DFT (r2SCAN) run on Mo₃Al₄Ge₂ in C2, #5 finished: volume = 15 A^3/atom
DFT (r2SCAN) run on K₂NaLiO₂ in Ibam, #72 finished: electron effective mass m_e* along the a direction = 0.42 m_e, electron mass parallel to the b-axis = 0.46 m_e, electron effective mass along c = 0.48 m_e
r2SCAN+rVV10 run on Sc₂SbTe in R3m, #160 finished: wavelength at the reflectance minimum = 410 nm, dip reflectance = 36 %
DFT (r2SCAN) run on SrZnIrO5 in C2/c finished: hole eff. mass (2° from [10−1]) = 3.0 m_e, hole eff. mass (4° from [101]) = 3.3 m_e, hole effective mass along b = 5.8 m_e
hybrid DFT (HSE06) run on FrNiGaF6 in Imma finished: calculated electronic band gap = 5.8 eV
r2SCAN+rVV10 run on C12H32Br2CuO10 in P-1 finished: μ_0M_s = 0.023 T
DFT (r2SCAN) run on WMn₄Ru in F-43m, #216 finished: ħω_p = 2.53 eV, RMS Fermi velocity = 1.92 ×10⁵ m/s, ρ_0 × λ = 16.3 ×10⁻¹⁶ Ω m²
DFT (r2SCAN) run on Ti₃Ta₃N in Fd-3m, #227 finished: modulus of rigidity = 51.8 GPa, Young's modulus of elasticity = 141 GPa, Poisson ratio (ν) = 0.36, calculated density = 10.6 g/cm³, hydrostatic bulk modulus = 171 GPa, universal elastic anisotropy index = 0.04
r2SCAN+rVV10 run on HfBi₂ in Pnnm, #58 finished: elastic constant C11 = 132 GPa, elastic constant C12 = 55.4 GPa, elastic constant C13 = 53.9 GPa, elastic constant C22 = 133 GPa, elastic constant C23 = 59.6 GPa, elastic constant C33 = 115 GPa
DFT (r2SCAN) run on V5GeSi2 in I4/mcm (remark: metallic, and in good metals electrons carry most of the heat) finished: ratio of bulk modulus to shear modulus = 1.55, longitudinal speed of sound = 7.80 km/s, transverse acoustic velocity = 4.59 km/s, mean sound velocity v_m = 5.09 km/s, Debye temperature (Θ_D) = 640 K, theoretical minimum κ_L = 1.7 W m-1 K-1
DFT (r2SCAN) run on V2MoGe6 in C222 finished: Ge–Ge nearest-neighbor distance = 2.58 Å, V–Ge nearest-neighbor distance = 2.60 Å, Mo–Ge nearest-neighbor distance = 2.63 Å
DFT (r2SCAN) run on NaOsTeO₆ in P312, #149 finished: net spin moment = 0.0 μB/atom
r2SCAN+rVV10 run on K₄La₃UTe₈ in R-3m, #166 finished: U magnetic moment = 2.83 Bohr magnetons
r2SCAN+rVV10 run on Ni₂HfSe₃ in P2₁/m, #11 finished: formation energy = -0.8 eV/atom
DFT (r2SCAN) run on HfVSn in P4/nmm, #129 finished: ħω_p = 2.95 eV, RMS Fermi velocity = 3.70 ×10⁵ m/s, ρ_0 × λ = 22.1 ×10⁻¹⁶ Ω m², minimum plasma energy ħω_p = 1.89 eV, ħω_p (max) = 3.36 eV, ρ_0λ along the best axis = 17.2 ×10⁻¹⁶ Ω m²
DFT (r2SCAN) run on CaTiRh in P4/nmm, #129 finished: intensity reflection coefficient at 450 nm = 46 %, intensity reflection coefficient at 550 nm = 38 %, intensity reflection coefficient at 633 nm = 47 %, intensity reflection coefficient at 650 nm = 51 %